[HISS] 3C-SiC (F-43m), substitutional magnesium on the silicon site (Mg(Si)), μ_tot(q = +1) = 3 μB, μ_tot(q = 0) = 2 μB (remark: the carrier changes its orbital on the way; from an extrapolated curve; such barriers missed their lab check, and real ones can be far lower): classical activation energy for electron capture at charge +1, from the CC diagram = 1.30 eV
[RPBE//rev-vdW-DF2] reaction Si2H6* → 2 SiH3* on Ni-terminated δ-Ni2Si(100) (axes b < a < c) precovered with 5.7 Cl per nm², slab cell with a surface area of 1.05 nm² (remark: a lower path, on which other bonds change too, may exist; the clean surface was searched harder than the layer): ΔΔE_TS (covered − clean, each vs. gas phase) = 2.20 eV
[RPBE on rescaled r2SCAN geometries] RhSi (Pnma), isolated [100] nanowire with a diameter of 0.61 nm, made, Rh6Si6 per period, 12 atoms in total (remark: functionals differ widely on its moments): electronic density of states at the Fermi energy, N(EF) = 0.921 states/(eV atom)
[harmonic transition-state theory on r2SCAN+rVV10//rev-vdW-DF2] reaction Ni(dmap)2* → Ni(dmap)* + dmap* on Al/Ni-terminated NiAl(110) precovered with 1.8 dmap per nm², 1.64 nm² cell, dmap: 1-dimethylamino-2-propoxide (remark: the same calculation in rev-vdW-DF2 missed its lab check on clean surfaces' barriers; the layer rearranges into a higher form than its reference, and a lower one may exist; the search may have missed a lower arrangement of the layer; any barrier to entering the layer is left out; DFT didn't follow the whole path; may be too fast, as any rise to the separated fragments isn't counted): log10(reaction probability per collision from the gas) at 300 °C, site blocking by the layer ignored = -3.1
[r2SCAN meta-GGA] In-Ga-Zn oxide (amorphous, 3:2:1 metal atomic ratio), O atom (bonded to 2 In and 1 Ga; 3.00 Å from the defect) at an O vacancy (charge +2; the missing O was bonded to 1 In, 1 Ga and 1 Zn; nearest metals Ga at 2.1 Å, Zn at 2.1 Å, In at 2.2 Å, Ga at 3.1 Å and Ga at 3.3 Å) (remark: not checked against measurements; a learned potential made the glass; without the cell's charged background, about 0.2 eV higher per unit of positive charge; with the core hole its sign may differ): initial-state O 1s binding energy relative to the average for oxygen in the defect-free film = 0.30 eV, initial-state O 1s core-level shift (CLS) from the same atom's binding energy in the pristine structure = 0.33 eV
[r2SCAN on HSE06 geometries] ordered Hf0.5Zr0.5O2 (Pc), titanium–carbon defect pair (Ti(Hf)–C(O)), polar orthorhombic phase, Hf and Zr in alternate (001) planes, charge -1, spin 1/2, on the O site with 2 Hf and 1 Zr at a mean 2.11 Å, about C1 symmetry, nucleus: Zr with 6 O at 2.03 to 2.32 Å and 1 C at 2.27 Å, 2.27 Å from the atom with the most spin (remark: hardly checked against measurements for such a metal; this charge is never the stable one; the isotropic part is numerically unsure by about 3 MHz; the isotropic part lacks core polarization; in a test radical the isotropic part was over 25% off the all-electron value): isotropic component of the ⁹¹Zr hyperfine tensor = 1.35 MHz
[HSE06 hybrid DFT] an As vacancy near the interface of pseudomorphic In0.5Ga0.5As on InP(001), 9.6 Å into the In0.5Ga0.5As from interface 2, at a site bonded to 2 Ga + 2 In (remark: one site in one model): total spin moment in charge state +3 = 0.00 Bohr magnetons, shortest In–In internuclear distance across the vacancy with defect charge q = +3 = 4.98 angstrom
[optB88-vdW on rev-vdW-DF2 geometries] clean wurtzite ZnO(10-10), ordered monolayer of the sulfonic acid C8H18O3S (R-SO3H → RSO3* + H*, R = octyl, H* on a surface anion) (remark: not checked against measurements; a small difference, which magnifies errors): differential reaction energy per molecule from 2.39 to 2.98 molecules/nm² (negative = favorable) = -4.3 eV, differential reaction energy per molecule from 2.98 to 3.98 molecules/nm² (negative = favorable) = -2.9 eV
[RPBE//r2SCAN+rVV10] Rh(111) + 8.0 O/nm² (adsorbed on the bare surface), reaction 1/2 O2(g) → O(surface), 0.75 nm² slab cell (remark: r2SCAN+rVV10 missed its lab check; r2SCAN+rVV10's magnetism here may be an artefact): mean energy change of the reaction on going from zero to this coverage = -1.38 eV, interval-averaged reaction energy (coverage from 5.4/nm² to the current coverage) = -0.97 eV
[r2SCAN meta-GGA] alpha-quartz SiO2, vacancy–phosphorus defect pair (V(Si)–P(Si)), spin state with total moment 1 μB for defect charge -2 and 0 μB for defect charge -3, metastable form of the defect at charge -3 (remark: one charge is never the lowest (negative U); an unsure charge correction): mass-weighted displacement ΔQ between charge states -2 and -3 = 6.29 amu^½ Å, maximum ionic displacement between the -2 and -3 charge states = 1.00 angstrom
[r2SCAN on r2SCAN+rVV10 geometries] hydroxylated (0001) surface of α-Al2O3 with a bridging OH density of 15.3 nm⁻², intact adsorbed (benzene)(1,3-cyclohexadiene)ruthenium, adsorbed at an areal density of 0.73/nm²: ΔVL on adsorption with respect to the adsorbate-free substrate = 0.15 eV
[HSE06 hybrid DFT] m-ZrO2, substitutional barium on the zirconium site (Ba(Zr)), μ_tot(q = +2) = 2 μB, μ_tot(q = +1) = 1 μB (remark: the same atoms are lower as another defect; the host itself traps this carrier about as well): E(2+/+) - E_VBM = 0.57 eV, E_CBM - E(2+/+) = 4.72 eV